crystal	system	theory	remark	energy of the highest point on the proposed path relative to the gas-phase reactant [eV]
decomposition of adsorbed SiH$_2$I$_2$ to adsorbed SiH$_2$I and adsorbed I on silicon-terminated C54 TiSi$_2$(111) with 10.3 preadsorbed chlorine atoms per square nanometer	1.36 nm² cell	RPBE//rev-vdW-DF2	the layer has a lower arrangement that the search missed; the barrier may be too high, as the path starts above the reactants' lowest state; the surface itself rearranges; counts from the reactant's rearranged layer; the top may be too high, as its layer is in a higher form than the reactant's; may include a further rebuilding of the surface; no saddle was found on the path	3.39
MoO$_2$Cl$_2$* → MoOCl$_2$* + O* on the Si-terminated Mo$_3$Si(110) surface with 7.4 CH$_3$/nm² preadsorbed	1.35 nm² cell	optB88-vdW//rev-vdW-DF2	the same calculation in rev-vdW-DF2 missed its lab check on clean surfaces' barriers; the layer has a lower arrangement that the search missed; the barrier may be far too high, as the path may not begin at the reactant's lowest pose; the layer rearranges into a higher form than its reference, and a lower one may exist; the barrier may be far too high, as the top wasn't joined to the reactant; no saddle, as the path falls straight to the products	-0.47